{"formula": "InMo4O6 (110) surface", "sg": "P4/mbm", "xc": "DFT-r2SCAN", "γ_surf [J/m²]": 0.8}
{"formula": "wurtzite BP", "sg": "P63mc", "case": "(11-20) surface", "xc": "DFT-r2SCAN", "γ_surf [J/m²]": 1.7}
{"formula": "YThAs2 (10-14) surface", "sg": "R-3m", "xc": "r²SCAN+rVV10", "γ_surf [J/m²]": 1.0}
{"formula": "Y2AgZn16 (01-11) surface", "sg": "R3m", "xc": "DFT-r2SCAN", "γ_surf [J/m²]": 1.2}